First-principles data

We ran HSE06+D3(BJ) on a 2D sheet of orthorhombic VSnS4 (Pmn2_1) (2-layer stack) and found that its largest atomic spin magnetic moment is 1.219 Bohr magnetons.
We ran HSE12 on the (100) surface of U3O8 (Cmmm) (3.5 Å film) and found that its largest atomic spin magnetic moment is 0.853 Bohr magnetons.